DFT results

formula, space group, system, theory, remark, result
trigonal NbHfS3Te, "P3m1, trigonal", -, revTPSS, doubtful, density of states N(E) averaged over approximately E_F ± 0.2 eV 0.551 states/eV per atom
rhombohedral WTiCSi, "R3m, rhombohedral", -, r²SCAN, -, density of states N(E) averaged over approximately E_F ± 0.2 eV 0.703 states/eV per atom; mean Fermi speed 3.885 10⁵ m/s
orthorhombic AlPt3CuTi, "Amm2, orthorhombic", on the lattice of TiCuAg3Al, r²SCAN, -, average nearest-neighbor distance 2.641 Å; average nearest-neighbor distance at the 14-coordinate Pt site 2.929 Å
tetragonal Pd2Y2O5, "P42/m, tetragonal", -, r²SCAN, without LO-TO splitting, maximum zone-center phonon frequency (no LO-TO splitting) 619 cm⁻¹